Calculated properties

## InGaN₂ in #166, (112̄0) surface plane, 4.7 Å film
GGA-PBE results
remark: doubtful: it includes the strain energy of another functional's geometry
surface energy per unit area: 1.47 J m⁻²

## LaIrSi₃ in #107, (1 0 0) surface plane, 8.6 Å film
r²SCAN results
remark: doubtful: it includes the strain energy of another functional's geometry
surface energy per unit area: 1.31 J m⁻²